| formula | case | functional | remark | binding-energy shift of the B 1s photoemission peak from its position in the defect-free material [eV] | initial-state contribution to the B 1s core-level shift relative to the perfect crystal [eV] | final-state contribution to the B 1s core-level shift relative to the perfect crystal [eV] |
|---|---|---|---|---|---|---|
| cubic BN | Mg-H pair ($\mathrm{Mg_{B}}$–$\mathrm{H_{i}}$), charge -2, atom: B with 1 H at 1.16 Å and 3 N at 1.52 to 1.58 Å, 1.2 Å from the defect | r2SCAN ΔSCF | such values missed their lab check, which had only other elements | -2.52 | -2.24 | -0.28 |